{"compound": "PZT 50/50 (Pb₂ZrTiO₆)", "space_group": "Pmm2", "method": "MACE-MPA-0 (machine-learned potential)", "isotropic shear modulus μ (Hill approximation) [GPa]": 24.03, "Hill-averaged Young's modulus [GPa]": 64.03, "Voigt-Reuss-Hill Poisson ratio ν_VRH": 0.332, "isotropic aggregate VP [km s⁻¹]": 3.614, "polycrystalline transverse sound velocity [km s⁻¹]": 1.812, "elastic Debye temperature θD [K]": 246.8, "observed": "PbZr0.5Ti0.5O3 (alloy): shear modulus = 30 GPa (ceramic, sample possibly porous)"}